Simulation summary

compound, space group, case, functional, density of states within about 0.2 eV of the Fermi level [states/eV per atom]
tetragonal In3P2Sb, I4/mmm, at 2 GPa, HISS, 0.355
tetragonal Lu2BiO2, I4/mmm, at 2.5 GPa, r²SCAN+SOC, 0.113